Simulation summary

## monoclinic ZrO2 (P21/c), Ge on Zr's site next to Ta on Zr's site, charge 0, spin 1/2, about C1 symmetry, nucleus: Ta with 7 O at 1.96 to 2.25 Å, part of the defect, 3.89 Å from the atom with the most spin
DD-PBE0 on HSE06 geometries results
remark: transition-metal guests' couplings missed their lab check; this charge is never the stable one; the isotropic part lacks core polarization
tantalum-181 axial hyperfine constant (A∥ − a)/2: 0.81 MHz

## the reaction HI* → H* + I* on Rh(111) precovered with 2.5 Me-amd per nm², 1.57 nm² cell, Me-amd: N,N'-dimethylacetamidinate
rev-vdW-DF2 results
remark: this method missed its lab check on clean surfaces' barriers; the saddle is mainly another motion than the bond's breaking
transition-state energy relative to the adsorbed reactant: 0.02 eV
Ea of the reverse step, with the products adsorbed apart as the reference: 2.07 eV

## SiO2(101) surface in the α-cristobalite phase with a silanol number of 4.9 OH/nm² (single silanols), etch step (*O)SiF3 + HCl(g) + H2O(g) → *OH + H2O(g) + SiClF3(g) (HCl breaking the last Si-O back bond, with H2O as the proton's relay; once the site has reacted with 2 HF), computational cell spanning 1.63 nm² in the surface plane
HSE06-D3(BJ)//r2SCAN+rVV10 with a ωB97M-V cluster correction results
remark: not checked against measurements
energy of the separated products relative to the separated reactants: 0.59 eV
energy of the adsorbed products relative to the separated reactants: -0.28 eV
E_des (both gaseous products together): 0.86 eV

## wet chemical oxidation of the In-Sb bond in InSb (cluster model In(OH)2(H2O)-SbH2) by aqueous H2O2, with 3 extra water molecules treated explicitly, 1 mol L⁻¹ etchant, oxidation via a multistep mechanism
r2SCAN-D4/SMD//B3LYP-D4 results
remark: this method missed its lab check; the change with temperature is unreliable; the metal has fewer neighbors than in many solids, so may react far more easily than its film; the metal may hold too few waters; ωB97M-V's barriers on metals are below measured ones
log10 of the Eyring rate constant per bond (s⁻¹) at 80 °C and 1 M etchant: 4.1

## gas-phase reaction SiHI2OCH3 + CH3OH → SiI2(OCH3)2 + H2
ωB97X-D3(BJ) results
entropy of the singlet transition state relative to the separated reactants at 298 K and 1 bar: -171.8 J/(mol K)
zero-point energy correction to the activation enthalpy from separated reactants (singlet pathway): -5.6 kJ/mol

## clean RuAl(110), Co atom (bonded to 4 C and Co, and to 2 Al of the surface) of intact adsorbed dicobalt hexacarbonyl tert-butylacetylene, coverage = 1.00/nm2
RPBE ΔSCF on r2SCAN+rVV10 geometries results
remark: its lab check passed, but had no case like this; partly dissociated, with a bond stretched by over 18%; its calibration, in a metal, may not carry over; at best metastable, as a reacted form is lower; less sure for a transition metal in a compound
Co 2p3/2 core-level binding energy (CLBE, Fermi-level reference, aligned to one measured peak): 778.90 eV

## wurtzite GaN (P63mc), Li on Ga's site next to interstitial F, charge -2, spin 1/2, about Cs symmetry, nucleus: N with 4 Ga at 1.93 to 1.97 Å, 2.76 Å from the atom with the most spin
hybrid DFT (HSE06) results
local p-channel spin population (PAW-sphere projection): 0.048 electrons

## the gas-phase ligand exchange TaH2F3 + AlH3 → TaH3F2 + AlH2F
PBE0-D3(BJ)//ωB97X-D3(BJ) results
remark: not checked against measurements
enthalpy change of the reaction at 298 K: -19.2 kJ/mol